At the r2SCAN, quasi-harmonic to first order level, kesterite ZnAg2GeS4 shows a mean Grüneisen parameter at 300 K by r2SCAN of 0.83 and a thermal pressure coefficient at 300 K by r2SCAN of 1.45 MPa/K. At the r2SCAN, quasi-harmonic to first order level, Mn2MgAs2 [P-3m1, #164] shows a mean Grüneisen parameter at 300 K by r2SCAN of 1.39 and a thermal pressure coefficient at 300 K by r2SCAN of 2.78 MPa/K.